Calculated properties

LAK on r2SCAN geometries predicts that an O atom (bonded to 2 In, 1 Ga and 1 Zn; 2.26 Å from the defect) at an O vacancy holding one H (charge +1; as H on metal; the missing O was bonded to 2 In and 2 Ga; nearest metals Ga at 1.8 Å, Ga at 2.1 Å, In at 2.5 Å, In at 2.5 Å and Zn at 3.2 Å) in amorphous In-Ga-Zn oxide (In:Ga:Zn = 4:2:3) (remark: such values missed their lab check; a learned potential made the glass) has a NQCC C_Q for ¹⁷O of 2.65 MHz.
vdW-DF2 predicts that SiMe3Cl adsorbed on TiN(111), with a full layer of O in the places of the next N, and H on one O in three (molecularly adsorbed at 1.08 per nm²) (remark: not checked against measurements; an idealized termination) has an energy of adsorption, negative when adsorption is favorable of -0.57 eV.
r2SCAN gives an O atom (bonded to 1 In and 3 Zn; 3.71 Å from the defect) at interstitial H (charge +1; as a hydroxyl; nearest metals In at 2.5 Å, In at 2.7 Å, In at 2.7 Å, Zn at 2.8 Å and Zn at 3.0 Å) in non-crystalline In–Ga–Zn oxide with [In]:[Ga]:[Zn] = 5:1:6 (remark: not checked against measurements; a learned potential made the glass; without the cell's charged background, about 0.2 eV higher per unit of positive charge; with the core hole its sign may differ) an O 1s binding energy shift in the initial-state approximation, relative to the O mean in the pristine film of 0.27 eV and an initial-state chemical shift of the O 1s XPS binding energy from the same atom's defect-free value of -0.14 eV.
LC-ωPBE-D3(BJ)/SMD//B3LYP-D4 predicts that H₂SO₄-mediated Mo–O bond scission in the MoO₃ model cluster MoO₂(OH)-OMoO₂OH in water (extra explicit H2O: 3, etchant: 1 mol/L, preassociated, pathway: metal binds incoming ligand first) (remark: this method missed its lab check; no saddle was found, so a constrained structure stands in for it; in ωB97M-V/SMD it lies below a neighboring minimum, so is no barrier from that side; includes the metal's uptake of water; the metal may hold too few waters; forms with a further bridge, which can be much lower, were left out) has a Gibbs free energy of TS2 (Mo–O bond cleavage) relative to the separated reactants at 25 °C of 33.3 kJ/mol.
HSE06 on r2SCAN+rVV10 geometries gives monolayer SnTe in the SnS structure (with -2% strain applied along armchair at constant zigzag lattice parameter, initialized polar and then relaxed) (remark: not checked against measurements) a calculated VBM–CBM gap of 0.99 eV.
optB88-vdW//r2SCAN+rVV10 predicts that the reaction SiH3Me → SiH2Me* + H* (opening one of the surface's Si-Si bonds; SiH3Me = methylsilane) on Si(110), with one H on each top Si atom (1.25 nm² cell) (remark: not checked against measurements) has an energy change of reaction from isolated reactants to adsorbed products of 0.79 eV.
r2SCAN on HSE06 geometries predicts that a vacancy of Zn in wurtzite ZnO [P63mc] (charge +1, spin 3/2, about C3v symmetry, nucleus: Zn with 4 O at 1.96 to 1.98 Å, 3.58 Å from the atom with the most spin, mean of 3 alike) has a ⁶⁷Zn quadrupolar coupling constant C_Q of -1.04 MHz and a site spin magnetisation (Voronoi-cell integration) of 0.002 electrons.
PBE0-D3(BJ)//ωB97X-D3(BJ) predicts that gaseous TaF(OH)⁺ (triplet, cation of: fluoro(hydroxo)tantalum) (remark: the singlet is spin-contaminated, so the true gap is probably about twice this) has a singlet–triplet electronic energy gap (E_S − E_T) of 0.17 eV.